{"formula": "Ag3Hg2In3Te8", "sg": "P-4", "xc": "G0W0 with spin-orbit coupling", "calculated energy band gap [eV]": 0.39}
{"formula": "Zn2RhCa", "sg": "Pnma, orthorhombic", "xc": "r²SCAN", "mass density [g/cm³]": 6.05, "decomposition energy (negative if stable) [meV/atom]": 25, "E_coh [eV atom⁻¹]": 3.08, "density of states at the Fermi level [per eV per atom]": 0.42}
{"formula": "Sc5N4", "sg": "C2/m", "xc": "r²SCAN", "mass density [g/cm³]": 4.04, "decomposition energy (negative if stable) [meV/atom]": 3, "E_coh [eV atom⁻¹]": 6.32, "density of states at the Fermi level [per eV per atom]": 0.22}
{"formula": "Ga4CaSrO8", "sg": "P21/c, monoclinic", "xc": "HSE", "calculated energy band gap [eV]": 4.88}
{"formula": "IrSi29N40", "sg": "P1", "xc": "r²SCAN", "remark": "the magnetic order is undecided", "largest atom-resolved magnetic moment [μ_B]": 0.33, "saturation magnetisation μ_0M_s [T]": 0.02, "energy gain of the FM state over the most stable alternative spin configuration [meV per magnetic atom]": 0.0}
{"formula": "IrFe2", "sg": "Cmcm, orthorhombic", "case": "(131) surface", "xc": "r²SCAN", "E_vac − EF [eV]": 4.94}
{"formula": "c-Zr3N4", "sg": "I-43d, cubic", "case": "C in an interstitial position", "xc": "the study of a defect (r²SCAN, against HSE06's band edges)", "defect formation energy E_f (EF at midgap, most favorable chemical potentials) [eV]": 4.18, "energy to form the interstitial from its elemental reservoir at a mid-gap Fermi level [eV]": 3.51}
{"formula": "TiNiGe", "sg": "Pnma", "xc": "r²SCAN", "mass density [g/cm³]": 7.23, "decomposition energy (negative if stable) [meV/atom]": 48, "E_coh [eV atom⁻¹]": 5.11, "density of states at the Fermi level [per eV per atom]": 0.12, "observed": "density = 7.11 g/cm³ (NiTiSi type, 293 K, X-ray density, X-ray diffraction)"}